DFT results

Compound	Space group	System	Method	Volume [Å³/atom]
orthorhombic CuLa₂NiSi₄	Amm2, #38	+1.2% (001) biaxial strain	DFT-PBEsol	18.1